We ran DD-PBE0 on HSE06 geometries on the (H(i)–F(i)) defect complex in monoclinic HfO2 (charge +1, spin 1/2, about C1 symmetry, nucleus: Hf with 7 O at 2.07 to 2.20 Å, 2.17 Å from the atom with the most spin) (remark: the isotropic part lacks core polarization) and found that its A_iso(¹⁷⁷Hf) is -18.2 MHz and its b(¹⁷⁷Hf) in A∥ = a + 2b is -0.76 MHz.